Simulation summary

amorphous SiO₂ surface with an OH density of 4.1 nm⁻², methanethiol adsorbed, 1.45 nm² cell, gas at 10 Pa by transition-state theory on r2SCAN+rVV10 (remark: not checked against measurements; one patch of a glass that a learned potential made; the slab has a lower form) -> base-10 logarithm of the equilibrium fractional coverage of the intact adsorbate at 250 °C, without reactions -5.7